Calculated properties

With PET-OMAD-S (machine-learned potential), we obtain for the neutral In vacancy (V_{In}) in InMg₇ in Fm3̄m (Mg-rich limit, 64-atom supercell) a formation energy E_f of 0.80 eV.

Calculations on a neutral F vacancy (site 2 of 4) in GaF3 in Cmcm (24-atom cell, Ga-rich) with r2SCAN+D4 yield a formation energy E_f of 2.10 eV.

Calculations on the neutral Ta vacancy (V_{Ta}) in Mo₂Ta in I4/mmm (Ta-rich limit, 27-atom supercell) with HSE (remark: doubtful: it includes the strain energy of another functional's geometry) yield a formation energy E_f of 5.72 eV.

With mBEEF, we obtain for the neutral Nb vacancy (V_{Nb}) in PdNbTi₂ in P4/mmm (32-atom simulation cell, with respect to the elemental phases) (remark: doubtful: it includes the strain energy of another functional's geometry) a formation energy E_f of 2.59 eV.

Calculations on the neutral C vacancy (V_{C}) in Sc₃C₂Sb in P6₃/mmc (36-atom simulation cell, with respect to the elemental phases) with DFT-LDA (remark: doubtful: it includes the strain energy of another functional's geometry) yield a formation energy E_f of -0.07 eV.

Calculations on the neutral Ti vacancy (V_{Ti}) (site 1 of 2) in MoTiC in R3m (24-atom simulation cell, with respect to the elemental phases) with GGA-PBEsol yield a formation energy E_f of 4.26 eV.

With GGA-PBEsol, we obtain for neutral H at an interstitial site (Hᵢ) in GaTi₃ in Pm3̄n (Ga-rich limit, 32-atom supercell) a formation energy E_f of -0.53 eV.

Calculations on neutral antisite Ga on the Ir sublattice (Ga_{Ir}) (5-fold site) in GaIr₃Y₂Si₄ in P4̄m2 (30-atom simulation cell, with respect to the elemental phases) with r²SCAN yield a formation energy E_f of 1.65 eV.

With MACE-MPA-0 (machine-learned potential), we obtain for a neutral Zr interstitial (Zrᵢ) in Zr₃NO in R3̄ (30-atom simulation cell, with respect to the elemental phases) a formation energy E_f of 4.69 eV.

With HSE, we obtain for the neutral Be vacancy (V_{Be}) in AlInBeSe₄ in I4̄ (56-atom simulation cell, with respect to the elemental phases) (remark: doubtful: it includes the strain energy of another functional's geometry) a formation energy E_f of 3.31 eV.

Calculations on the neutral Ba vacancy (V_{Ba}) in IrBa in P6₃/mmc (Ba-rich limit, 32-atom supercell) with r2SCAN+D3(BJ)+SOC (remark: doubtful: it includes the strain energy of another functional's geometry) yield a formation energy E_f of 3.45 eV.

Calculations on neutral antisite Sb on the Ge sublattice (Sb_{Ge}) (6-fold site) in GeBiSbTe₄ in P2 (28-atom simulation cell, with respect to the elemental phases) with GGA-PBEsol yield a formation energy E_f of 0.09 eV.